DFT results

Formula & Symmetry & Method & Result \\
\hline
Zn2SnSiP4 & I-4 & HSE06 with spin–orbit coupling & intrinsic thermopower at 900 K 93 μV K⁻¹ \\
orthorhombic SrAuIn & Pnma & r²SCAN & Sr phonon band center 104 cm^-1; Au phonon band center 67 cm^-1; In phonon band center 100 cm^-1 \\